Relaxed structures from a DFT study of the reaction Mo((CH3)3CN)2(N(CH3)2)2* → Mo(CH3C(CH2)(CH3)N)((CH3)3CN)(N(CH3)2)2* + H* on Si-terminated tetragonal MoSi2(112) precovered with 4.8 Cl per nm²

They can include metastable forms and reference structures, such as a clean host or a free molecule. Learned potentials proposed many of the starting structures, and made any amorphous part.

A slab (Cl8Mo32Si80), relaxed in rev-vdW-DF2 with the first 64 atoms held:
120
Lattice="12.8556 0 0 -0.0108 12.8556 0 0 0 30" pbc="T T F"
Si 0.033 0.033 6
Si 6.461 0.033 6
Si 3.244 3.247 6
Si 9.672 3.247 6
Si 0.028 6.461 6
Si 6.456 6.461 6
Si 3.239 9.675 6
Si 9.667 9.675 6
Si 4.03 0.817 6.673
Si 10.458 0.817 6.673
Si 0.814 4.031 6.673
Si 7.242 4.031 6.673
Si 4.025 7.245 6.673
Si 10.453 7.245 6.673
Si 0.808 10.459 6.673
Si 7.236 10.459 6.673
Mo 1.63 1.631 7.321
Mo 8.058 1.631 7.321
Mo 4.841 4.845 7.321
Mo 11.269 4.845 7.321
Mo 1.624 8.059 7.321
Mo 8.052 8.059 7.321
Mo 4.836 11.273 7.321
Mo 11.263 11.273 7.321
Si 5.657 2.445 7.968
Si 12.085 2.445 7.968
Si 2.44 5.659 7.968
Si 8.868 5.659 7.968
Si 5.652 8.873 7.968
Si 12.079 8.873 7.968
Si 2.435 12.087 7.968
Si 8.863 12.087 7.968
Si 0.015 0.015 8.641
Si 6.443 0.015 8.641
Si 3.226 3.229 8.641
Si 9.654 3.229 8.641
Si 0.01 6.443 8.641
Si 6.438 6.443 8.641
Si 3.221 9.657 8.641
Si 9.649 9.657 8.641
Mo 4.042 0.829 9.289
Mo 10.47 0.829 9.289
Mo 0.826 4.043 9.289
Mo 7.253 4.043 9.289
Mo 4.037 7.257 9.289
Mo 10.465 7.257 9.289
Mo 0.82 10.471 9.289
Mo 7.248 10.471 9.289
Si 1.642 1.643 9.937
Si 8.069 1.643 9.937
Si 4.853 4.857 9.937
Si 11.281 4.857 9.937
Si 1.636 8.071 9.937
Si 8.064 8.071 9.937
Si 4.847 11.285 9.937
Si 11.275 11.285 9.937
Si 5.639 2.427 10.609
Si 12.066 2.427 10.609
Si 2.422 5.641 10.609
Si 8.85 5.641 10.609
Si 5.633 8.855 10.609
Si 12.061 8.855 10.609
Si 2.417 12.069 10.609
Si 8.845 12.069 10.609
Mo 0.024 0.021 11.233
Mo 6.445 0.02 11.246
Mo 0.015 6.443 11.25
Mo 6.443 6.457 11.242
Mo 3.233 9.654 11.244
Mo 9.654 9.661 11.246
Mo 3.23 3.232 11.26
Mo 9.655 3.236 11.265
Si 4.013 7.24 11.841
Si 7.236 10.448 11.836
Si 4.026 0.814 11.868
Si 10.463 0.816 11.861
Si 0.805 4.027 11.855
Si 10.461 7.245 11.863
Si 0.79 10.48 11.86
Si 7.254 4.021 11.997
Si 1.595 1.586 12.706
Si 8.046 1.612 12.711
Si 4.857 4.824 12.729
Si 8.064 8.061 12.727
Si 4.827 11.274 12.728
Si 11.273 4.83 12.763
Si 1.637 8.075 12.759
Si 11.312 11.284 12.773
Mo 12.07 2.421 13.136
Mo 12.057 8.85 13.125
Mo 2.404 12.035 13.132
Mo 8.843 12.038 13.133
Mo 5.581 2.371 13.177
Mo 2.394 5.629 13.158
Mo 8.853 5.667 13.161
Mo 5.617 8.838 13.168
Si 6.471 0.017 13.812
Si 9.744 3.091 13.837
Si 3.202 3.224 13.818
Si 6.48 6.417 13.828
Si 0.027 6.474 13.823
Si 3.261 9.669 13.834
Si 9.713 9.661 13.825
Si 0.287 0.171 14.292
Si 4.1 7.058 14.302
Si 7.233 10.405 14.288
Si 10.696 0.495 14.394
Si 4.02 0.649 14.471
Si 0.761 3.991 14.472
Si 10.43 7.201 14.476
Si 0.865 10.287 14.455
Si 8.189 4.413 15.127
Cl 6.411 3.184 15.451
Cl 0.709 0.666 16.307
Cl 10.152 0.494 16.421
Cl 0.891 10.05 16.531
Cl 4.227 0.646 16.554
Cl 0.721 4.196 16.551
Cl 10.56 7.42 16.554
Cl 8.727 4.547 17.107
